{"formula": "Al5P3Se3", "sg": "Pmm2", "xc": "DFT-r2SCAN", "remark": "without LO-TO splitting", "highest optical phonon frequency at Γ [cm-1]": 460}
{"formula": "BaSiN2", "sg": "Cmce", "case": "electrons in the conduction band", "xc": "r²SCAN + spin-orbit coupling", "absolute Seebeck coefficient S(T = 900 K) at doping level N = 1e+18 cm⁻³ [μV/K]": -772, "absolute Seebeck coefficient S(T = 900 K) at doping level N = 1e+19 cm⁻³ [μV/K]": -574, "absolute Seebeck coefficient S(T = 900 K) at doping level N = 1e+20 cm⁻³ [μV/K]": -377, "absolute Seebeck coefficient S(T = 900 K) at doping level N = 1e+21 cm⁻³ [μV/K]": -186}
{"formula": "BaIr(PO4)2", "sg": "C2/m", "xc": "DFT-r2SCAN", "computed minimum direct band gap [eV]": 0.39}
{"formula": "Au2Se", "sg": "P4/nmm", "case": "at 300 K", "xc": "r²SCAN+rVV10", "third-order anharmonic force in classically sampled thermal configurations as a percent of the harmonic force": 25, "percent of heat-carrying phonon scattering due to four-phonon processes": 19, "Wigner coherence term as a percentage of total κL": 6}